First-principles data

formula; space group; system; theory; energy of substitution [eV]
TlSe-type InGaTe2; I4/mcm; Ge substituting for Ga, 1 in 8; PBEsol; 0.8
Mg5YPt; Cmcm; Cd substituting for Mg (10-fold site), 1 in 30; r2SCAN; -0.3
Y2CoAg; P4/mmm; Ni substituting for Co, 1 in 8; PBEsol; -0.4
sanmartinite (zinc tungstate); -; Sn_Zn, 1 in 4; r2SCAN; 2.0